Calculated properties

* monoclinic ZrO2 (P21/c), La on Zr's site next to a vacancy of O, charge +1, on the O site with 3 Zr at 2.05 to 2.16 Å, atom: O with 2 Zr at 2.00 to 2.11 Å and 1 La at 2.23 Å, 2.2 Å from the defect: HSE06 ΔSCF on r2SCAN geometries (remark: such values missed their lab check) O 1s XPS chemical shift vs. the equivalent site in the defect-free crystal -0.17 eV, O 1s binding energy minus its site-averaged value in the defect-free lattice -0.42 eV
* amorphous GaZnO_x (Ga/Zn = 2/1), O atom (neighbours Zn at 1.83 Å (which has 3 O), Zn at 1.87 Å (4 O), Zn at 1.89 Å (4 O)), defect-free, quenched sample 6: HSE06 ΔSCF on r2SCAN geometries (remark: not checked against measurements; a learned potential made the glass) O 1s XPS binding energy shift vs. the mean over O atoms in the defect-free film -1.14 eV
* SiO2/Si(001) (model 3), O atom (bonded to 2 Si at 1.62 to 1.63 Å with an angle of 146°; 2.3 Å from the defect's centre; 4.5 Å into the amorphous SiO2 from the interface) at an O vacancy (charge 0; 5.6 Å into the amorphous SiO2 from the interface) in a stack: PBEsol ΔSCF on HSE06 geometries (remark: atoms' shifts narrowly missed their lab check; one small model of the interface) E_B − ⟨E_B⟩ for O 1s (average taken inside the amorphous SiO2 without the defect) -0.33 eV, initial-state component of the O 1s binding-energy shift, referenced to the average peak position inside the pristine a-SiO2 0.03 eV, O 1s CLS, screening part (ref. mean line inside defect-free a-SiO2) -0.36 eV
* amorphous HfO2 between TiN(001) electrodes, added O atom (bonded to 6 Ti at 2.17 to 2.21 Å; 4.2 Å into the electrode from the electrode's outer plane) at O on N's site (4.2 Å into the electrode from the electrode's outer plane) in a stack: PBEsol ΔSCF on r2SCAN geometries (remark: atoms' shifts narrowly missed their lab check; one small model of the interface; the stack has a lower, rebuilt form; the shift's zero is unsure by a few tenths of an eV; includes this model's interface dipole) O 1s core-level shift (CLS) referenced to the average binding energy 3 to 5.5 Å from the metal in amorphous HfO2 with the defect absent 0.10 eV, initial-state term of ΔE_B(O 1s) relative to the mean E_B at 3–5.5 Å from the metal in defect-free amorphous HfO2 0.84 eV, final-state (screening) contribution to the O 1s binding-energy shift with respect to the mean peak position 3–5.5 Å from the metal in amorphous HfO2 without the defect -0.74 eV
* hexagonal La2O3 with a bare (0001) surface, O atom (in CHO2; bonded to C, and to La of the surface; accepting an H bond from O) of reacted HCOOH (split into CHO2 (on La) and H (on O)), coverage 0.83 per nm²: HSE06 ΔSCF on r2SCAN+rVV10 geometries (remark: its lab check passed, but had no case like this; the substrate's O line converged slowly; other products may be lower; a little less sure, as it converged slowly) O 1s chemical shift referenced to the substrate's own O 1s line 3.30 eV
* amorphous HfO2 film with Ti3AlC(001) top and bottom electrodes, O atom (bonded to 4 Hf at 2.02 to 2.56 Å; 3.6 Å from the defect's centre; 3.3 Å into the amorphous HfO2 from the electrode's outer plane) at an O vacancy (3.8 Å into the amorphous HfO2 from the electrode's outer plane) in a stack: PBEsol ΔSCF on r2SCAN geometries (remark: atoms' shifts narrowly missed their lab check; one small model of the interface; the stack's own moments are left out; the shift's zero is unsure by a few tenths of an eV) O 1s core-level shift (CLS) referenced to the average binding energy 3 to 5.5 Å from the metal in amorphous HfO2 with the defect absent -0.08 eV, initial-state term of ΔE_B(O 1s) relative to the mean E_B at 3–5.5 Å from the metal in defect-free amorphous HfO2 0.22 eV, final-state (screening) contribution to the O 1s binding-energy shift with respect to the mean peak position 3–5.5 Å from the metal in amorphous HfO2 without the defect -0.30 eV
* hydroxylated m-HfO2(001) at a bridging OH coverage of 7.6 nm⁻², O atom (bonded to H and C; donating an H bond to O) of intact adsorbed HCOOH, coverage 0.95 per nm²: r2SCAN ΔSCF on r2SCAN+rVV10 geometries (remark: not checked against measurements; at best metastable, as a reacted form is lower) O 1s BE shift (ref. O bound to H and C in HCOOH gas) -1.62 eV, initial-state part of the O 1s BE shift, referenced to O bonded to H and C in gaseous HCOOH 0.12 eV, ΔE_final O 1s vs. O bonded to H and C in HCOOH vapour -1.74 eV
* Pt(111) with one fcc-bound O atom per four top-layer Pt atoms (2×2 periodicity), O atom (in C9H9O3Ru; bonded to C; O-C 1.14 Å) of the adsorbed product of the step Ru(dmbd)(CO)3 → C9H9O3Ru* + H* (Ru(dmbd)(CO)3 dissociates at a C-H bond of one of the diene's methyls; dmbd = 2,3-dimethylbutadiene), coverage 0.94 per nm²: r2SCAN ΔSCF on r2SCAN+rVV10 geometries (remark: not checked against measurements; the program warned about the relaxation's electronic state; the product may have lower forms) O 1s binding energy plus the adsorbate-free surface's work function, minus the 1s binding energy of O bonded to C in gas-phase Ru(dmbd)(CO)3 -0.65 eV, initial-state part of the O 1s shift (relative to O bonded to C in gaseous Ru(dmbd)(CO)3, after adding the adsorbate-free surface's work function) 1.30 eV, final-state (screening) part of the O 1s shift (relative to O bonded to C in gaseous Ru(dmbd)(CO)3, after adding the adsorbate-free surface's work function) -1.95 eV
* amorphous 1:4:1 indium-gallium-zinc oxide, O atom (neighbours Ga at 1.90 Å (which has 4 O), Ga at 1.99 Å (5 O), In at 2.14 Å (6 O), In at 2.60 Å (5 O); 2.51 Å from the defect) at an O vacancy (charge 0; the missing O was bonded to 1 In and 2 Ga; nearest metals Ga at 1.3 Å, In at 1.9 Å, Ga at 2.0 Å, Zn at 3.3 Å and Ga at 3.4 Å): HSE06 ΔSCF on r2SCAN geometries (remark: not checked against measurements; a learned potential made the glass) O 1s XPS binding energy shift vs. the mean over O atoms in the defect-free film -0.04 eV
* (100)-oriented orthorhombic HfO2 on amorphous Al2O3, O atom (bonded to 4 Al at 1.78 to 2.03 Å; 1.5 Å into the amorphous Al2O3 from the interface) in a stack: HSE06 ΔSCF (remark: atoms' shifts narrowly missed their lab check; one small model of the interface) O 1s CLS vs. mean BE inside a-Al2O3 -0.31 eV
* SiO2 on the (001) surface of Si0.75Ge0.25 constrained in plane to the silicon lattice, O atom (bonded to 2 Si at 1.60 Å with an angle of 164°; 5.5 Å from the defect's centre; 3.6 Å into the amorphous SiO2 from the interface) at interstitial H (charge +1; 4.8 Å into the amorphous SiO2 from the interface) in a stack: r2SCAN ΔSCF on HSE06 geometries (remark: atoms' shifts narrowly missed their lab check; one small model of the interface; the alloy is an ordered stand-in) E_B − ⟨E_B⟩ for O 1s (average taken inside the amorphous SiO2 without the defect) 0.53 eV
* a-HfO2/a-In2O3 stack, O atom (bonded to 1 N at 1.38 Å, 1 Hf at 2.16 Å and 1 In at 2.32 Å; bonded to the added N; 0.9 Å into the amorphous In2O3 from the interface) at an O vacancy with added N (charge +4; spin moment 1 μB; 0.3 Å into the amorphous In2O3 from the interface) in a stack: HSE06 ΔSCF (remark: atoms' shifts narrowly missed their lab check; one small model of the interface; the mean of any spin-split line; includes a wider rearrangement of the stack; atoms move off their sites) E_B − ⟨E_B⟩ for O 1s (average taken inside the amorphous In2O3 without the defect) 2.90 eV
* amorphous 3:2:1 indium-gallium-zinc oxide, O atom (neighbours Ga at 1.82 Å (which has 4 O), In at 2.13 Å (6 O), In at 2.19 Å (6 O); 3.36 Å from the defect) at an O vacancy (charge +2; the missing O was bonded to 1 In and 2 Ga; nearest metals In at 2.3 Å, Ga at 2.3 Å, Ga at 2.4 Å, In at 2.9 Å and In at 3.4 Å): r2SCAN ΔSCF (remark: not checked against measurements; a learned potential made the glass; includes a lasting rearrangement of the glass; without the cell's charged background, about 0.2 eV higher per unit of positive charge) O 1s XPS binding energy shift vs. the mean over O atoms in the defect-free film -0.12 eV
* clean β-Ga2O3(010) surface, O atom (bonded to C; O-C 1.13 Å) of intact adsorbed Mo(CO)6, coverage 0.73 per nm²: PBEsol ΔSCF on r2SCAN+rVV10 geometries (remark: not checked against measurements; the surface is metastable, as it has a lower form; less sure, as electrons probably drifted into a level that the hole pulls down) core-level O 1s binding-energy shift relative to O bonded to C in gaseous hexacarbonylmolybdenum 0.48 eV
* bare TiN (100) substrate, O atom (bonded to S, and to Ti of the surface; one of 2 alike) of intact adsorbed SO2, coverage 0.86 per nm²: RPBE ΔSCF on r2SCAN+rVV10 geometries (remark: not checked against measurements) ΔBE(O 1s) vs. O bonded to S in SO2(g) (adsorbate-free surface work function Φ added) -6.28 eV
* bare GaN (10-10) substrate, O atom (bonded to H and C, and to Ga of the surface; donating an H bond to N) of intact adsorbed iPrOH, coverage 1.01 per nm²: r2SCAN ΔSCF on r2SCAN+rVV10 geometries (remark: not checked against measurements; at best metastable, as a reacted form is lower) core-electron binding-energy shift of O 1s relative to O bonded to H and C in isopropanol vapour -1.00 eV, initial-state part of the O 1s shift (relative to O bonded to H and C in gaseous iPrOH) 1.56 eV, final-state (screening) part of the O 1s shift (relative to O bonded to H and C in gaseous iPrOH) -2.56 eV
* amorphous InGaO_x (In/Ga = 1/1), O atom (neighbours Ga at 1.85 Å (which has 5 O), Ga at 2.02 Å (5 O), In at 2.19 Å (6 O), In at 2.31 Å (6 O)), defect-free, quenched sample 8: HSE06 ΔSCF on r2SCAN geometries (remark: not checked against measurements; a learned potential made the glass) O 1s XPS binding energy shift vs. the mean over O atoms in the defect-free film -0.01 eV
* amorphous InZnO_x (In/Zn = 1/5), O atom (of a hydroxyl; neighbours Zn at 1.98 Å (which has 4 O), Zn at 2.01 Å (5 O), Zn at 2.14 Å (5 O); H at 0.968 Å; 0.97 Å from the defect) at interstitial H (charge -1; as a hydroxyl; nearest metals Zn at 2.2 Å, Zn at 2.3 Å, Zn at 2.4 Å, Zn at 2.4 Å and Zn at 2.5 Å): r2SCAN ΔSCF (remark: a learned potential made the glass; metals trap two of the electrons, and in HSE06 such forms are almost never as stable as charge +1; includes a lasting rearrangement of the glass; without the cell's charged background, about 0.2 eV higher per unit of positive charge) O 1s XPS binding energy shift vs. the mean over O atoms in the defect-free film 1.00 eV
* amorphous InGaO_x (In/Ga = 1/2), O atom (neighbours Ga at 1.87 Å (which has 5 O), In at 2.15 Å (6 O), Ga at 2.17 Å (5 O), In at 2.23 Å (5 O); 2.48 Å from the defect) at interstitial H (charge -1; as H on metal; nearest metals In at 1.8 Å, In at 2.0 Å, Ga at 2.7 Å, Ga at 2.9 Å and Ga at 3.0 Å): LAK ΔSCF on r2SCAN geometries (remark: not checked against measurements; a learned potential made the glass; usually not the lowest form at this charge; without the cell's charged background, about 0.2 eV higher per unit of positive charge) O 1s XPS binding energy shift vs. the mean over O atoms in the defect-free film -1.02 eV
* amorphous 3:1:1 indium-gallium-zinc oxide, O atom (of those within 4 Å) whose 1s level changes most at an O vacancy holding two H (charge 0): LAK ΔSCF on r2SCAN geometries (remark: not checked against measurements; a learned potential made the glass; some sites aren't minima in HSE06; some sites include a lasting rearrangement of the glass) mean O 1s core-level binding-energy shift over 8 sites (relative to the O mean in the defect-free film) -0.01 eV, minimum ΔE_B(O 1s) over 8 sites, referenced to the mean for O in the defect-free film -0.58 eV, maximum ΔE_B(O 1s) over 8 sites, referenced to the mean for O in the defect-free film 0.82 eV, 1σ of the O 1s CLS (N = 8 sites) 0.55 eV
* HfO2/SiO2/Si0.75Ge0.25(001) (channel strained to Si), O atom (bonded to 2 Si at 1.66 Å with an angle of 162°; 3.0 Å from the defect's centre; 2.7 Å into the amorphous SiO2 from the SiO2/HfO2 interface nearest the channel's lower face) at a Si dangling bond (backed by two Ge and one Si) with added OH (charge 0; 0.3 Å into the amorphous SiO2 from the Si0.75Ge0.25/SiO2 interface at the channel's lower face) in a stack: HSE06 ΔSCF (remark: atoms' shifts narrowly missed their lab check; one small model of the interface; the alloy is an ordered stand-in) O 1s core-level shift (CLS) referenced to the mean binding energy within the a-SiO2 on the channel's upper side in the absence of the defect 0.34 eV
* hydroxylated anatase TiO2(001) slab with 4.7 terminally bound OH per nm² of surface, O atom (in C8H19O3Ti; bonded to C and Ti; one of 2 alike) of the adsorbed product of the step O-Ti(OtBu)3* + H2O → O-Ti(OH)(OtBu)2* + tBuOH (earlier: Ti(OtBu)4 binds at O-H and loses OtBu as tBuOH), coverage 0.78 per nm²: HSE06 ΔSCF on r2SCAN+rVV10 geometries (remark: not checked against measurements; the real surface's full reconstruction is left out; the product may have lower forms) core-level O 1s binding-energy shift (relative to O bonded to C and Ti in gaseous Ti(OtBu)4) 0.37 eV
* a-Al2O3/a-In3GaZn2O8 stack, O atom (bonded to 3 Al at 1.77 to 1.87 Å; 2.5 Å from the defect's centre; 2.7 Å into the amorphous Al2O3 from the interface) at an O vacancy (charge 0; 3.3 Å into the amorphous Al2O3 from the interface) in a stack: HSE06 ΔSCF (remark: atoms' shifts narrowly missed their lab check; one small model of the interface) change in the same atom's O 1s binding energy on introducing the defect -0.13 eV
* In2O3(111) (bixbyite, hydroxylated, bridging OH: 3.4 nm⁻²), O atom (in HOZn; bonded to H and Zn; accepting an H bond from O) of the adsorbed product of the step O-ZnEt* + H2O → O-Zn(OH)* + C2H6 (earlier: ZnEt2 binds at O-H and loses Et as C2H6), coverage 0.56 per nm²: HSE06 ΔSCF on r2SCAN+rVV10 geometries (remark: not checked against measurements; the product may have lower forms) O 1s core-level shift with respect to O bound to 2 H atoms in gaseous H2O -3.78 eV